First-principles data

## Mo5Si3 [#140], Si vacancy defect (VSi)
RPBE results
remark: the same calculation in r2SCAN missed its lab check on diffusion in compounds
effective formation energy (stoichiometric crystal at 300 °C): 1.32 eV

## Al0.83Sc0.17N (wurtzite), La content 4.17% of cation sites, single-domain, fully relaxed Al38Sc8La2N48 supercell, one special quasi-random structure
r2SCAN results
remark: the same calculation in r2SCAN+rVV10 missed its lab check
piezoelectric constant d33: 9.3 pm/V
piezoelectric constant d31: -3.8 pm/V
piezoelectric constant d15: -3.9 pm/V
piezoelectric constant d33,f of a clamped film (along c): 6.15 pm/V

## chlorine at a Σ5 (001) twist boundary in body-centered cubic molybdenum, interstitially segregated, 1.01 solute atoms per square nanometre
PBEsol + Landauer transport results
remark: the same calculation in r2SCAN missed its lab check on pure metals' clean boundaries; may not be converged
specific resistance added to the clean boundary's: 0.060 fΩ m²
specific resistance: 1.13 fΩ m²
mean electron reflection probability: 59.0 %
Landauer conductance per area: 0.5211 ×10¹⁵ S/m²

## a-SiO2 (4.1 OH/nm²), tetrakis(dimethylamido)titanium adsorbed, lateral cell area: 1.45 nm²
r²SCAN+rVV10 results
remark: one patch of a glass that a learned potential made; the slab has a lower form
change in the cell's dipole moment on adsorption (positive if its positive end points outward): 0.64 e Å
zero-point correction to the adsorption energy: 0.07 eV
harmonic entropy of adsorption (250 °C, 1 bar): -236 J/(mol K)

## B2 RhAl [Pm-3m], r2SCAN structure
r2SCAN results
ballistic conductance per area (across the (001) plane): 0.470 ×10¹⁵ S/m²
ballistic conductance per area (across the (110) plane): 0.413 ×10¹⁵ S/m²
ballistic conductance per area (across the (111) plane): 0.420 ×10¹⁵ S/m²

## 4H-SiC [P63mc], Co on Si's site, on the 2b site with 4 C neighbours at a mean 1.89 Å
r2SCAN results
unpaired electrons (charge +1): 0.0
unpaired electrons (charge 0): 1
unpaired electrons (charge -2): 3
local moment on the Co atom (charge 0, in its PAW sphere): 0.83 μB
local moment on the Co atom (charge -2, in its PAW sphere): 2.19 μB

## I-adsorbed Al(111) (θ = 7.3 I/nm², initially adsorbate-free surface), reaction 1/2 I2(g) → I(surface), lateral cell area of 0.83 nm²
RPBE//r²SCAN+rVV10 results
remark: r2SCAN+rVV10 missed its lab check; a rebuilt layer, which a real surface needn't reach
mean reaction energy (from zero up to this coverage): -0.96 eV
mean reaction energy (from 4.8 per nm² up to this coverage): -0.93 eV

## a free-standing (001) film of 6 cation layers cut from monoclinic (P21/c) Hf0.5Zr0.5O2, Hf and Zr in alternate planes, 2×1 cell, bare
r²SCAN+rVV10 results
remark: not checked against measurements
mean cation Bader charge in cation layer 1 (counted from the face with the higher vacuum level): 2.58 e
mean cation Bader charge in cation layer 2 (counted from the face with the higher vacuum level): 2.66 e
mean cation Bader charge in cation layer 3 (counted from the face with the higher vacuum level): 2.66 e
mean cation Bader charge in cation layer 4 (counted from the face with the higher vacuum level): 2.66 e
mean cation Bader charge in cation layer 5 (counted from the face with the higher vacuum level): 2.66 e
mean cation Bader charge in cation layer 6 (counted from the face with the higher vacuum level): 2.60 e

## gaseous GeHF2Cl, name: chlorodifluorogermane
ωB97M-V//ωB97X-D3(BJ) results
remark: not checked against measurements
adiabatic ionization energy: 12.00 eV
adiabatic electron affinity: 1.03 eV
anion vertical detachment energy: 3.20 eV

## amorphous HfO2 with 6.7 OH per nm², reaction Ru(tmm)(CO)3 → Ru(tmm)(CO)2* + CO (Ru(tmm)(CO)3 = tricarbonyl(trimethylenemethane)ruthenium) at a full inhibitor layer of (dimethylamino)trimethylsilane (bound by SiMe3(NMe2) + H* → SiC3H9* + C2H7N; 2.5 per nm²), less one molecule per cell,, 1.19 nm² cell
rev-vdW-DF2//r²SCAN+rVV10 results
remark: not checked against measurements; an unconfirmed saddle; one patch of a glass that a learned potential made; the top may be a constrained point on the way into the layer
transition-state energy (relative to the separated reactants): 1.35 eV
activation barrier (from the adsorbed state): 2.02 eV
shift of the transition-state energy by the inhibitor (inhibited less uninhibited surface, each at its best site): 0.46 eV

## a Ge vacancy near the interface of SiO2 on Si0.75Ge0.25(001) strained to Si, 2.1 Å into the Si0.75Ge0.25 from interface 1, at a site bonded to 1 Ge + 3 Si
r2SCAN results
remark: one site in one model; the defect moves or rebonds away from this site; includes a wider rearrangement of the stack; a lower state of another sort isn't counted; the same calculation in HSE06 missed its lab check
effective correlation energy U (charge 0): 0.83 eV
effective correlation energy U (charge -1): 0.10 eV

## pair of neutral Tc and Ru atoms in vacuum, pair potential normalized to the Coulomb repulsion of the bare nuclei, lowest electronic state obtained
scalar-relativistic r²SCAN results
remark: not checked against measurements; r2SCAN's free Tc atom has a configuration that isn't the lowest in CCSD(T)
screening function (1.6 Å apart): 0.000168
screening function (1.8 Å apart): -0.000123
screening function (2 Å apart): -0.000195